Computed values

Au migration along the Σ5 (310)[001] symmetric tilt grain boundary in fcc Cu
functional: r2SCAN
remark: this method missed its lab check
E(substitutional Au) − E(most stable Au state there): 0.00 eV
relative energy of the substitutional Au–vacancy pair on Cu sites, referenced to the most stable Au state there: 0.65 eV
relative stability of the Au interstitial/interstitialcy (energy above the lowest-energy Au state there): 0.28 eV